DFT results

B20 NiSi (P2_13), point defect Sn_Si, 1/16 substitution by r2SCAN meta-GGA -> density of states within about 0.4 eV of the Fermi level 0.341 states/eV per atom
MoRu2Ni2 (I4mm), point defect W_Mo, 1/5 substitution by HSE06 hybrid DFT -> density of states within about 0.4 eV of the Fermi level 0.821 states/eV per atom
BaSr2Ag6 (P6/mmm), point defect Ag_i (q = 0), supercell of 27 atoms by HSE06 hybrid DFT -> density of states within about 0.4 eV of the Fermi level 0.348 states/eV per atom
MgLaScIn (F-43m) by HSE12 -> density of states within about 0.4 eV of the Fermi level 0.512 states/eV per atom
Mg6PtGa2 (P31m) by GGA-PBEsol -> density of states within about 0.4 eV of the Fermi level 0.352 states/eV per atom
CrSi4P4 (P1), point defect Se_P (site 1 of 4), 1/16 substitution by GGA-PBEsol -> density of states within about 0.4 eV of the Fermi level 0.244 states/eV per atom, net spin moment of the cell 7 μB, largest spin moment on one atom 1.796 μB
LiY (Cmmm) by WC -> density of states within about 0.4 eV of the Fermi level 1.237 states/eV per atom
TiTa (P4/mmm), point defect Vac_Ta (q = 0) (14-fold site), supercell of 32 atoms by GGA-PBEsol -> density of states within about 0.4 eV of the Fermi level 1.514 states/eV per atom
Ni3Sn (P63/mmc) by DFT-LDA -> density of states within about 0.4 eV of the Fermi level 0.826 states/eV per atom
Zr3SnN (Cmcm), point defect Ti_Sn, 1/6 substitution by r²SCAN+SOC -> density of states within about 0.4 eV of the Fermi level 0.551 states/eV per atom
Y2Ir3PtSi4 (P-4m2), point defect Vac_Ir (q = 0) (4-fold site), supercell of 30 atoms by r2SCAN meta-GGA -> density of states within about 0.4 eV of the Fermi level 0.426 states/eV per atom
HfCoGe2 (P4/nmm), point defect Ti_Hf, 1/8 substitution by r²SCAN+SOC -> density of states within about 0.4 eV of the Fermi level 0.484 states/eV per atom
Ti2CO (P4/mmm) by MS0 -> density of states within about 0.4 eV of the Fermi level 0.436 states/eV per atom, energy of mixing from TiC and TiO in the Fm-3m structure -120.5 meV/atom
Mg2VRh5B2 (P4/mbm), point defect Va_Rh (q = 0) (14-fold site), supercell of 40 atoms by MS1 (remark: doubtful: a label or description may not fit the structure that was computed) -> density of states within about 0.4 eV of the Fermi level 0.341 states/eV per atom, spin polarisation near the Fermi level 24.16 %, net spin moment of the cell 3.239 μB, largest spin moment on one atom 1.114 μB
Y4ZnGa3 (Pmm2), point defect Sn_Ga (site 3 of 3), 1/12 substitution by GGA-PBEsol -> density of states within about 0.4 eV of the Fermi level 0.958 states/eV per atom
Ta2AlC MAX phase (P6_3/mmc), point defect Pb_Ta, 1/16 substitution by GGA-PBEsol -> density of states within about 0.4 eV of the Fermi level 0.347 states/eV per atom